Within r2SCAN, tetragonal scandium trialuminide (ScAl3) in I4/mmm, no. 139 is found to have a magnetic moment of 0.00 μB/atom.
Within r2SCAN+rVV10, tetragonal Au2 O12 S3 in I41/a, no. 88 is found to have a magnetic moment of 0.00 μB/atom.
Within optB86b-vdW, rhombohedral thallium antimony disulfide (TlSbS2) in R-3m, no. 166 is found to have a magnetic moment of 0.00 μB/atom.
monoclinic C2 Li1 N4 Sc1 in P2/m, no. 10 was studied in r2SCAN+rVV10, where its magnetic moment equals 0.00 μB/atom.
orthorhombic B4 Mg1 Mn2 in Immm, no. 71 was studied in r2SCAN, where its magnetic moment equals 0.00 μB/atom.
monoclinic Br2 Mo4 O11 in C2, no. 5 was studied in r2SCAN+rVV10, where its magnetic moment equals 0.00 μB/atom.
rhombohedral Be1 Cu4 Hf1 in R3m, no. 160 was studied in r2SCAN, where its magnetic moment equals 0.00 μB/atom.
monoclinic Al2 Ba3 Te6 in C2/c, no. 15 was studied in r2SCAN+rVV10, where its magnetic moment equals 0.00 μB/atom.
hexagonal Cu1 La2 Ni1 Sn2 in P-6m2, no. 187 was studied in r2SCAN, where its magnetic moment equals 0.00 μB/atom.
Within r2SCAN, orthorhombic Ga1 Pd2 Y1 in Pnma, no. 62 is found to have a magnetic moment of 0.00 μB/atom.
trigonal Cs1 Ge1 I1 O6 in P312, no. 149 was studied in r2SCAN, where its magnetic moment equals 0.00 μB/atom.
Within r2SCAN, tetragonal Al1 O4 Pa1 in I41/amd, no. 141 is found to have a magnetic moment of 0.00 μB/atom.